Computed values

* SrNi6Sn6 (Immm): r2SCAN meta-GGA volume 17.0 Å³ per atom
* Mg4Au5In (#123): r2SCAN meta-GGA resistivity times mean free path along worst axis 12.8 ×10⁻¹⁶ Ω m²
* Zr2CoGe2 (#12): r2SCAN meta-GGA calculated band gap 0.00 eV
* BaNiCuZn (#160): r2SCAN meta-GGA nearest neighbours (Ni–Zn) 2.46 Å, nearest neighbours (Cu–Zn) 2.48 Å, nearest neighbours (Ba–Ni) 3.02 Å
* Na3LiTl4Br8 (R-3m): r²SCAN+rVV10 electrons per atom (filled shells, Tl 6s) 1.9, band centre from the valence band top (filled shells, Tl 6s) -3.82 eV, electrons per atom (filled shells, Tl 6p) 0.8, electrons per atom (filled shells, Br 4p) 5.5, band centre from the valence band top (filled shells, Br 4p) -1.92 eV
* Hf4CuAu (#123): r2SCAN meta-GGA (remark: metallic, and in good metals electrons carry most of the heat) bulk over shear modulus 2.22, longitudinal sound speed 3.92 km/s, transverse sound speed 2.08 km/s, mean sound speed 2.32 km/s, Debye temperature 257 K, minimum lattice thermal conductivity 0.62 W/(m K)
* TlCoFe2Cl8 (#2), 57Fe Mössbauer spectrum: r²SCAN+rVV10 isomer shift against α-iron (Fe) 0.56 mm/s, quadrupole splitting (Fe) 1.63 mm/s, field gradient Vzz (Fe) 9.44 ×10²¹ V/m², field gradient's asymmetry (Fe) 0.49, spin moment in atomic sphere (Fe) 3.60 μB
* Nb2Mo3 (#139): r2SCAN meta-GGA electrons per atom (filled shells, Nb 4d) 4.1, band centre from the Fermi level (filled shells, Nb 4d) -2.22 eV, electrons per atom (filled shells, Mo 4d) 5.2, band centre from the Fermi level (filled shells, Mo 4d) -2.24 eV
* Y2MgNi3Ge4 (P-4m2): r2SCAN meta-GGA plasma frequency 4.48 eV, rms Fermi velocity 6.00 ×10⁵ m/s, resistivity times mean free path 15.1 ×10⁻¹⁶ Ω m², lowest plasma frequency 2.95 eV, highest plasma frequency 5.07 eV, resistivity times mean free path along best axis 11.8 ×10⁻¹⁶ Ω m²
* CaAu3Ga (#205): r2SCAN meta-GGA states at the Fermi level per eV per atom of its element (Ca 3d) 0.37, states at the Fermi level per eV per atom of its element (Au 5d) 0.053, states at the Fermi level per eV per atom of its element (Ga 4s) 0.070, states at the Fermi level per eV per atom of its element (Ga 4p) 0.38
* Y2Mg3Pd2 (#12): r2SCAN meta-GGA resistivity times mean free path along worst axis 27.6 ×10⁻¹⁶ Ω m²
* Y2Ga3Al3 (R-3m): r2SCAN meta-GGA electrons per atom (filled shells, Y 4d) 2.5, band centre from the Fermi level (filled shells, Y 4d) -2.43 eV, electrons per atom (filled shells, Ga 4s) 1.1, band centre from the Fermi level (filled shells, Ga 4s) -6.17 eV, electrons per atom (filled shells, Ga 4p) 2.0, band centre from the Fermi level (filled shells, Ga 4p) -3.21 eV